First-principles data

Task: estimate the rev-vdW-DF2 result for a two-dimensional (2D) nanosheet of ZrTiSe₄ (C2/m, no. 12) (1-layer).
Answer: E_vac − EF 5.44 eV

Q: What does hybrid DFT (HSE06) give for S substituting for O (site 1 of 2) in Mg3WO6 (R-3) (4.17% S)?
A: The calculated largest eigenvalue gap in the neighborhood of the Fermi level is 3.804 eV and the calculated energy gap between occupied and unoccupied states is 3.804 eV.

Task: estimate the DFT (r2SCAN) result for In_P⁰ (site 1 of 3) in InGa₅P₆ (P4̄m2, no. 115) (24-atom supercell, referenced to the pure elements).
Answer: E_f 3.13 eV

Q: What does SevenNet-0 (machine-learned potential) give for the (10-10) surface of La3AgAl3Ge2 (P-62m) (6.3 Å film)?
A: The surface energy σ is 0.82 J/m^2.

Task: estimate the DFT (PBEsol) result for Fe₆Sn (C2/m, no. 12).
Answer: net magnetic moment μ 1.88 μ_B/atom

Task: estimate the DFT (PBEsol) result for ScInCrF₆ (C2, no. 5) (remark: without LO-TO splitting).
Answer: top zone-centre optical mode 492 1/cm

Q: What does WC give for Pd₃Hg₄ (Immm, no. 71)?
A: The N(E) within ~0.4 eV of EF is 0.326 states/eV per atom.

Task: estimate the hybrid DFT (HSE06) result for the Ti₅Si(101̄0) surface (R32, no. 155) (film thickness 7.2 Å).
Answer: E_vac − EF 3.29 eV

Task: estimate the PBEsol+DMFT result for Mo_Si (site 1 of 3) in 6H-SiC (P6₃mc, no. 186) (dopant: Mo, 16.7%).
Answer: long-time d-shell moment in the paramagnet (maximum over sites) 0.123 μ_B and largest unscreened (instantaneous) d-shell local moment 1.742 μ_B

Q: What does DFT (r2SCAN) give for RuSn₅Pb₃ (P6̄2m, no. 189)?
A: The incompressibility is 54 GPa.

Q: What does DFT (PBEsol) give for Br_Se in Hf₆CoSe₂ (P31m, no. 157) (sublattice concentration 1/6)?
A: The substitution energy E_sub is 2.10 eV.

Q: What does rMS-RPBEl give for the (11-20) surface of InAlBP3 (P3m1) (7.4 Å film)?
A: The ionisation energy is 5.24 eV.

Task: estimate the hybrid DFT (HSE06) result for the (100) surface of Pd2Au2Bi (P4/mbm) (7.2 Å film) (remark: doubtful: it includes the strain energy of another functional's geometry).
Answer: surface energy σ 0.78 J/m^2

Task: estimate the PBEsol+SOC result for Hᵢ⁰ in HfTiGe₂O₈ (Imm2, no. 44) (24-site supercell) (remark: doubtful: a missing or small moment may come from starting with too little spin, or none).
Answer: cell spin magnetic moment 0.110 μ_B and maximum spin magnetic moment on a single atom 0.074 μ_B

Task: estimate the r²SCAN+D3(BJ) result for a sheet of CuC4N2H4Cl2 (C2/m) (2 layers).
Answer: ionisation energy 5.88 eV

Task: estimate the DFT (r2SCAN) result for Sr_In in rock-salt InTe (sublattice concentration 1/16).
Answer: substitution energy E_sub -2.50 eV

Task: estimate the r²SCAN+SOC result for Au substituting for Ag (site 1 of 5) in Ag12AlSn3 (P4/mmm) (8.33% Au) (remark: doubtful).
Answer: N(E) within ~0.4 eV of EF 0.266 states/eV per atom

Experiment gives Fe (δ, Im-3m) a mean surface energy of 1.91 J/m² (at melting point, in argon, zero creep).
Q: What does EAM (force field) give for the Fe(0001) surface (R3̄m, no. 166) (film thickness 7.7 Å)?
A: The surface energy σ is 1.42 J/m^2.

Q: What does DFT (PBEsol) give for the (110) surface of V3Cr (P4/mmm) (8.2 Å film)?
A: The E_vac − EF is 4.83 eV.

Task: estimate the DFT (r2SCAN) result for Sn₂Ge₃Si₇ (Pm, no. 6).
Answer: calculated largest eigenvalue gap in the neighborhood of the Fermi level 0.525 eV and calculated energy gap between occupied and unoccupied states 0.525 eV

Task: estimate the GAM result for Co_Pt⁰ (next to 4 Co, 6 Ni and 2 Pt) in Co₂Pt₃Ni₄ (C2/m, no. 12) (36-site supercell).
Answer: N(E) within ~0.4 eV of EF 1.147 states/eV per atom, spin polarization P close to the Fermi level -73.77 %, cell spin magnetic moment 33.62 μ_B and maximum spin magnetic moment on a single atom 2.029 μ_B

Q: What does DFT (PBEsol) give for YZn2Ge2 (Cmcm)?
A: The incompressibility is 85 GPa.

Q: What does hybrid DFT (HSE06) give for Agᵢ⁰ in AgInS₂ (R3m, no. 160) (28-atom supercell, referenced to the pure elements) (remark: doubtful: it includes the strain energy of another functional's geometry)?
A: The E_f is 1.09 eV.

Q: What does DFT (PBEsol) give for the BaCoRhGe₂(100) surface (I4̄m2, no. 119) (film thickness 4.1 Å)?
A: The E_vac − EF is 4.32 eV.